Within scalar-relativistic r2SCAN, an isolated system of one neutral neon atom and one neutral niobium atom (lowest state found, E(AB) − E(A) − E(B)) (remark: not checked against measurements) is found to have a two-body interaction energy at 1.8 Å separation of 1.995 eV, a two-body interaction energy at 2 Å separation of 0.714 eV, a two-body interaction energy at 2.2 Å separation of 0.246 eV, a two-body interaction energy at 2.4 Å separation of 0.085 eV and a two-body interaction energy at 2.6 Å separation of 0.030 eV. Within PBEsol on r2SCAN+rVV10 geometries, (Sc, F) co-doped rutile TiO2 with 1 Sc replacing Ti and 1 F replacing O in 8 formula units (lowest-energy configuration found, zero stress, space group Imm2, ideal rutile axes a ≤ b) (remark: not checked against measurements) is found to have a ⟨Z*aa⟩ of F of -1.59 e, an average F Born charge Z* parallel to b of -1.59 e, a mean fluorine Born dynamical charge along c of -1.82 e, a ⟨Z*aa⟩ of O of -2.95 e, an average O Born charge Z* parallel to b of -2.95 e and a mean oxygen Born dynamical charge along c of -3.52 e. Selenium at a substitutional copper site at the extrinsic stacking fault on the (111) plane in Cu (#225) was studied in PBEsol on r2SCAN geometries (remark: not checked against measurements), where its E_seg at the site nearest the fault plane, negative for binding equals -0.165 eV. Be/Hf co-doped zinc-blende AlN (16.7% Be and 16.7% Hf, as fractions of cation sites) (zero stress, one Al32Be8Hf8N48 special quasirandom structure (SQS)) was studied in r2SCAN (remark: the same calculation in HSE06 missed its lab check), where its theoretical band gap (counting any defect levels) equals 2.89 eV. Within harmonic transition-state theory on RPBE//rev-vdW-DF2, breakdown of CCCC already adsorbed on iridium (111) into CCC* and adsorbed C is found to have a base-10 logarithm of the forward reaction rate constant in s⁻¹ at 200 °C of 2.0, a base-10 logarithm of the forward reaction rate constant in s⁻¹ at 300 °C of 3.9, a base-10 logarithm of the forward reaction rate constant in s⁻¹ at 400 °C of 5.3 and a log10 kb (s⁻¹ per site, unit coverages) at 300 °C of 0.3. An O atom (bonded to 1 In, 2 Ga and 1 Zn; 2.73 Å from the defect) at interstitial H (charge -1; as H on metal; nearest metals Ga at 1.6 Å, Zn at 2.4 Å, Ga at 3.3 Å, Zn at 3.4 Å and Zn at 3.5 Å) in amorphous InGaZnO4 of low density (4.75 g/cm³) was studied in r2SCAN (remark: such values missed their lab check; a learned potential made the glass; usually not the lowest form at this charge), where its ¹⁷O quadrupolar coupling constant C_Q equals 2.51 MHz and its quadrupolar asymmetry equals 0.49. A Zn atom (with a share of the trapped electrons; neighbours O at 2.00, 2.00 and 2.04 Å; nearest metal Zn at 2.56 Å; 1.87 Å from the defect) at an O vacancy (charge 0; the missing O was bonded to 4 Zn; nearest metals Zn at 1.7 Å, Zn at 1.9 Å, Zn at 2.1 Å, Zn at 2.8 Å and Zn at 2.9 Å) in a-InZnO (In:Zn = 1:5) was studied in r2SCAN (remark: not checked against measurements; a learned potential made the glass; it may ionize in a larger cell; with the core hole its sign may differ), where its ΔEB(Zn 1s, initial state) with respect to the pristine-film Zn average equals 0.58 eV and its Zn 1s binding energy shift without final-state effects, relative to the same atom in the absence of the defect equals 0.60 eV. Within HSE06, Gd-Nb co-doped m-HfO2 (P21/c), 6.25 cat% Gd and 6.25 cat% Nb (zero stress, one Hf28Gd2Nb2O64 special quasirandom structure (SQS)) is found to have an orientationally averaged static dielectric constant, clamped cell of 18.3, a lowest eigenvalue of the clamped static dielectric tensor of 15.0, an intermediate principal static dielectric constant (strain-clamped) of 19.0 and an ε_max^S (static, largest principal value) of 20.8. Within r2SCAN-D4//ωB97X-D3(BJ), the gas-phase dissociative electron attachment e⁻ + Et2S2 → CH3CHSSCH2CH3 + H⁻ (parent molecule: diethyl disulfide) (remark: not checked against measurements) is found to have an Eth (thermochemical, 0 K) of 3.05 eV. dissociative electron capture by gaseous MnOCl2 to give MnOCl⁻ and atomic chlorine was studied in r2SCAN-D4//ωB97X-D3(BJ) (remark: not checked against measurements; the double hybrid and the other functionals disagree), where its Eth (thermochemical, 0 K) equals 0.84 eV. The reaction Si-H* + BuPO3H2 → Si-O2P(OH)Bu* + H2 (BuPO3H2 = butylphosphonic acid) on 2×1-reconstructed Si(100) with both atoms of each dimer terminated by one H apiece (1.18 nm² periodic slab model) was studied in ωB97M-V//r2SCAN+rVV10 (remark: not checked against measurements), where its energy of the adsorbed products relative to the separated reactants equals -1.10 eV, its ΔE, separated reactants → separated products equals -1.03 eV and its byproduct desorption energy, E_des equals 0.07 eV. Within ωB97M(2) with measured sublimation enthalpies, the reaction Ru(MeCp)2(g) + 24 O3(g) → Ru(s) + 12 CO2(g) + 7 H2(g) + 24 O2(g) (remark: the same calculation in ωB97M-V missed its lab check) is found to have a reaction enthalpy ΔH at T = 298 K of -93.69 eV. Within r2SCAN + Boltzmann transport, thin melt-quenched SiC film on fcc Rh(111) (44×10¹⁸ atoms/m² layer, arithmetic mean of 2 samples, lateral supercell area 100 Å²) (remark: this method missed its lab check; a learned potential made the layer) is found to have a diffuse scattering fraction 1 - p (0 for specular scattering) of 0.861 and a resistivity increase due to surface scattering times film thickness, per surface, for thick films of 4.46 μΩ cm nm. Within rev-vdW-DF2//r2SCAN+rVV10, the reaction O-H* + Mo(NMe2)4 → O-Mo(NMe2)3* + HNMe2 (Mo(NMe2)4 = tetrakis(dimethylamido)molybdenum) at a full inhibitor layer of bis(dimethylamino)dimethylsilane (bound by SiMe2(NMe2)2 + H* → SiC4H12N* + C2H7N; 1.8 per nm²) on amorphous Al2O3 with 7.2 OH per nm² (1.11 nm² cell) (remark: not checked against measurements; one patch of a glass that a learned potential made; the slab has a lower form) is found to have a ΔE, separated reactants → separated products of 0.60 eV. C14 Mg2Sr (#194) (DFT-r2SCAN optimised crystal structure) was studied in LAK + Boltzmann transport with a constant mean free path (remark: not checked against measurements), where its orbital MR (B ⊥ I, Bλ = 100 T nm, three-axis average) equals 5.2 %, its orbital MR (B ⊥ I, Bλ = 1000 T nm, three-axis average) equals 100 %, its orbital Δρ∥/ρ0 averaged over three axes at Bℓ = 100 T·nm equals 2.1 % and its orbital Δρ∥/ρ0 averaged over three axes at Bℓ = 1000 T·nm equals 24 %. Silicon incorporated on the nitrogen sublattice (Si_{N}) in GaN (μ_tot(q = +4) = 1 μB, μ_tot(q = +3) = 0 μB, q = +4 in a metastable atomic configuration) was studied in HSE06 (remark: it has rearranged away from the named sites; one charge is never the lowest (negative U); the same atoms are lower as another defect; an unsure charge correction; from an extrapolated curve; such barriers missed their lab check, and real ones can be far lower), where its classical electron capture barrier at charge +4 from the configuration coordinate diagram equals 1.57 eV. Within ωB97M-V/SMD//B3LYP-D4, the third transition state in the aqueous cleavage of the Si-N bond of Si(NHSiH3)(NH2)2-NHSiH3 (a cluster model of silicon nitride) by water (3 further explicit waters, in pure water, associative path; at this point: H transfer) is found to have a Si-N WBO (bond to leaving group) of 0.38, a partial charge on the central Si from IAO population analysis of 1.72 e and a q_IAO(leaving N) of -0.94 e. Within B3LYP-D4/C-PCM, the intermediate in the aqueous oxidation of the Si-H bond of Si(SiH3)3-H (a cluster model of silicon) by HO2⁻ (3 further explicit waters, etchant at 1 mol/L, multistep oxidation; at this point: adduct) is found to have a silicon–hydrogen separation along the bond to the leaving group of 1.589 Å, a Si-O bond length (entering group) of 1.947 Å and an angle of the new bond relative to the bond to the leaving group of 175 °. the aqueous cleavage of the Si-N bond of Si(NHSiH3)3-NH2 (a cluster model of silicon nitride) by water (helped by F⁻) (3 further explicit waters, etchant at 1 mol/L, associative path) was studied in ωB97M-V/SMD//B3LYP-D4 (remark: this method missed its lab check), where its ΔGRC relative to isolated reactants (T = 25 °C) equals 23.2 kJ/mol, its ΔG of TS1 for Si-O bond formation at 25 °C with respect to the separate reactants equals 103.9 kJ/mol, its Gibbs free energy of the intermediate (adduct) relative to the separated reactants at 25 °C equals 10.2 kJ/mol and its product-complex free energy at 25 °C, referenced to the free reactants equals -29.1 kJ/mol. Within HSE06, N on O's site next to a vacancy of Ga in beta-Ga2O3 (C2/m) (charge +3, spin 1/2, on the Ga site with 4 O at a mean 1.84 Å and the O site with 3 Ga at a mean 1.91 Å, about Cs symmetry, nucleus: Ga with 4 O at 1.83 to 1.86 Å, 5.49 Å from the atom with the most spin) (remark: the isotropic part lacks core polarization) is found to have an isotropic hyperfine parameter a(⁶⁹Ga) of 8.22 MHz and an anisotropic part (A∥ − a_iso)/2 of the ⁶⁹Ga hyperfine interaction of 0.47 MHz. Within r2SCAN+rVV10, AlMe2Cl adsorbed on α-cristobalite SiO2(101) with 4.9 single silanols per nm² (molecular adsorbate, areal density 0.61 nm⁻²) (remark: this method missed its lab check) is found to have an E_ads (vs. ½ [AlMe2Cl]2) of -0.73 eV. Within HSE06, oxygen vacancy (V_O) in amorphous indium gallium oxide with In:Ga = 1:2 (32 sampled electron trap sites, EF at the CBM) (remark: a learned potential made the glass; not checked against measurements) is found to have a proportion of sites with equilibrium charge state 0 of 53 % and a proportion of sites with equilibrium charge state +2 of 47 %. Within ωB97M-V//ωB97X-D3(BJ), the electron-induced heterolytic cleavage InCl2I → InClI⁺ + Cl⁻ in the gas phase (remark: not checked against measurements) is found to have an Eth (thermochemical, 0 K) of 7.78 eV. Within HSE06 (relaxed in HSE06), a N2 molecule at an interstitial site in amorphous InGaZnO with an In:Ga:Zn ratio of 2:3:1 (vs. gas-phase N2, Fermi level set to the CB edge, site by a void, relaxed structure for q = 0: N2 molecule, zero metal coordination on each N) (remark: a learned potential made the glass; not checked against measurements; without dispersion; one site in one model) is found to have a formation energy of the defect in the 0 charge state of 1.34 eV. Within ωB97M-V//PBE0-D3(BJ), the gas-phase reaction SiH2I2 + H2O → SiH2I(OH) + HI (remark: not checked against measurements; the barrier from the reactants' complex may be much higher) is found to have a HTS − ΣH(separated reactants) at 298 K, one step of 41.4 kJ/mol, a Δ‡G (one step, 298 K, 1 bar, from separated reactants) of 86 kJ/mol, a Δ‡G (one step, 500 K, 1 bar, from separated reactants) of 116 kJ/mol and a Δ‡G (one step, 700 K, 1 bar, from separated reactants) of 146 kJ/mol. a free-standing (-101) film of 8 cation layers cut from monoclinic (P21/c) Hf0.5Zr0.5O2 (Hf and Zr in alternate planes, with 4 H2O taken up on each face per 35 Å² cell) was studied in r2SCAN+rVV10 (remark: not checked against measurements), where its mean cation–O bond length for 3-coordinate O at the surface equals 2.09 Å, its average Bader charge on surface O atoms bonded to 3 cations equals -1.30 e, its average bond length of surface OH bonded to 1 metal atom equals 2.10 Å, its mean Bader charge qB of surface OH ligands bound to 1 metal centre equals -0.69 e, its mean surface M–(μ_2-OH) distance equals 2.15 Å and its average net charge from Bader analysis of surface OH attached to 2 metal centers equals -0.69 e. As2Zr (#62) (after r2SCAN structural relaxation, unit cell with b < a < c) was studied in r2SCAN, where its ρ₀λ product along a (constant mean free path approximation) equals 49.4 ×10⁻¹⁶ Ω m², its product of bulk resistivity and electron mean free path for current along b, with constant mean free path equals 71.3 ×10⁻¹⁶ Ω m², its ρ₀λ product along c (constant mean free path approximation) equals 152 ×10⁻¹⁶ Ω m² and its resistivity × mean free path (constant MFP, based on direction-averaged conductivity) equals 73.4 ×10⁻¹⁶ Ω m². gaseous PtS⁺ (quartet, cation of: platinum monosulfide) was studied in ωB97X-D3(BJ), where its zero-point vibrational energy (ZPVE) equals 0.030 eV and its harm. freq. equals 480 cm-1. Within detailed balance with unit sticking on RPBE//rev-vdW-DF2, surface-bound CH3CHCHC(CH3)O on aluminum-terminated θ-CuAl2(001) (remark: the same calculation in rev-vdW-DF2 missed its lab check on binding energies) is found to have a log10(k_des/s⁻¹) at 200 °C of 6.9, a log10(k_des/s⁻¹) at 300 °C of 9.0 and a log10(k_des/s⁻¹) at 400 °C of 10.4. Within PBE0-D3(BJ)/SMD//B3LYP-D4 with no outer waters and a literature proton hydration energy, the aqueous half-reaction [Cu(C3H4N2)(H2O)5]²⁺ + e⁻ ⇌ [Cu(C3H4N2)(H2O)3]⁺ + 2 H2O (ligand, in any protonation state: pyrazole) (remark: the same calculation in ωB97M-V/SMD missed its lab check; the method's mean absolute error on like measurements is 0.38 V) is found to have a standard reduction potential on the SHE scale of 0.60 V. Within HSE06 on r2SCAN+rVV10 geometries, O-deficient, Ba-doped monoclinic ZrO2 (P21/c), 3.12% of cation sites holding Ba and 1.56% of O sites empty for charge neutrality (lattice-matched to the polar phase's (001) plane under -3% biaxial strain, own minimum-energy orientation, cation disorder from a single Zr31BaO63 SQS) (remark: not checked against measurements) is found to have a theoretical band gap (counting any defect levels) of 5.27 eV. Within r2SCAN on r2SCAN+rVV10 geometries, one NH3 molecule in threefold-coordinated (sp²) amorphous BN (guest in the most stable position of one cell, its centre 2.07 Å from the nearest atom of the empty glass, nearest guest–host pair N–B at 1.62 Å) (remark: not checked against measurements; the glass is a bond-switching model; for the intact gas, which may also react with the glass) is found to have a binding energy of the dissolved species in the host (free gas as zero, negative if bound) of -1.15 eV.